First-principles data

## C adatom sitting over a second-layer C, with a dangling bond and three Si back-bonds, near the SiO2 interface on polar 4H-SiC faces, 0.5 Å into the amorphous SiO2 from interface 1, the Si face, (0001), of 4H-SiC against SiO2, total charge +1, reaction: among the atoms of C-H + H on an anion, a step that breaks C-H and C-H and forms C-C, Si-C and H-H
r²SCAN results
remark: one path at one site in one model; a more direct path may be much lower; more than one step, with one saddle converged; the same calculation in HSE06 missed its lab check
saddle-point energy relative to the isolated neutral dangling bond, a gas-phase H2 molecule and a hole at the top of the 4H-SiC valence band: -1.07 eV